First-principles data

La2ZnSb4 [P-4m2, No. 115]; r²SCAN+rVV10 (remark: metallic, and in good metals electrons carry most of the heat); ratio of bulk modulus to shear modulus: 1.91; longitudinal speed of sound: 3.93 km/s; transverse speed of sound: 2.18 km/s; average sound velocity: 2.43 km/s; TD: 237 K; theoretical minimum κL: 0.50 W/m-K
Rh5AuIn4 [P4/mmm]; DFT (r2SCAN) (remark: metallic, and in good metals electrons carry most of the heat); ratio of bulk modulus to shear modulus: 2.66; longitudinal speed of sound: 4.69 km/s; transverse speed of sound: 2.35 km/s; average sound velocity: 2.64 km/s; TD: 310 K; theoretical minimum κL: 0.81 W/m-K